Simulation summary

[r2SCAN on HSE06 geometries] diamond cubic Si (Fd-3m), complex formed by a substitutional gold atom and manganese in an interstitial position, charge 0, spin 2, about Cs symmetry, nucleus: Mn with 9 Si at 2.50 to 2.77 Å and 1 Au at 2.54 Å, part of the defect and with the most spin (remark: transition-metal guests' couplings missed their lab check; sensitive to the k-mesh; rough, as it's sensitive to the k-mesh; the orbital term is left out, and may be large): isotropic hyperfine constant a of ⁵⁵Mn = 11.0 MHz, uniaxial hyperfine parameter b of manganese-55 (defined by A∥ = a + 2b) = 3.70 MHz
[r2SCAN on HSE06 geometries] wurtzite GaN (P63mc), complex formed by an indium substitutional on gallium and a manganese substitutional on gallium, charge 0, spin 2, about Cs symmetry, nucleus: Mn with 4 N at 1.92 to 2.03 Å, part of the defect and with the most spin (remark: transition-metal guests' couplings missed their lab check; the orbital term is left out, and may be large): isotropic hyperfine constant a of ⁵⁵Mn = -70.6 MHz, uniaxial hyperfine parameter b of manganese-55 (defined by A∥ = a + 2b) = 19.6 MHz
[hybrid DFT (HSE06)] zircon-type HfSiO4, manganese substitutional on hafnium, charge -1, spin 2, about C2v symmetry, nucleus: Mn with 6 O at 1.97 to 2.22 Å, part of the defect and with the most spin (remark: transition-metal guests' couplings missed their lab check; the orbital term is left out, and may be large): isotropic hyperfine constant a of ⁵⁵Mn = -155 MHz, uniaxial hyperfine parameter b of manganese-55 (defined by A∥ = a + 2b) = -31.3 MHz
[PBEsol on HSE06 geometries] rutile TiO2, manganese substitutional on titanium, charge +1, spin 2, about C1 symmetry, nucleus: Mn with 6 O at 1.86 to 1.96 Å, part of the defect and with the most spin (remark: transition-metal guests' couplings missed their lab check; a lower, rearranged state exists; the orbital term is left out, and may be large): isotropic hyperfine constant a of ⁵⁵Mn = -91.5 MHz, uniaxial hyperfine parameter b of manganese-55 (defined by A∥ = a + 2b) = 1.62 MHz
[DD-PBE0 on HSE06 geometries] monoclinic ZrO2, manganese substitutional on zirconium, charge 0, spin 3/2, about C1 symmetry, nucleus: Mn with 6 O at 1.84 to 2.16 Å, part of the defect and with the most spin (remark: transition-metal guests' couplings missed their lab check; the orbital term is left out, and may be large): isotropic hyperfine constant a of ⁵⁵Mn = -125 MHz, uniaxial hyperfine parameter b of manganese-55 (defined by A∥ = a + 2b) = 4.92 MHz
[DD-PBE0 on HSE06 geometries] 3C-SiC, manganese substitutional on silicon, 3C polytype, charge +1, spin 1, about Td symmetry, nucleus: Mn with 4 C at 1.92 Å, part of the defect and with the most spin (remark: transition-metal guests' couplings missed their lab check; may be spin-contaminated; the orbital term is left out, and may be large): isotropic hyperfine constant a of ⁵⁵Mn = -70.7 MHz, uniaxial hyperfine parameter b of manganese-55 (defined by A∥ = a + 2b) = 0.00 MHz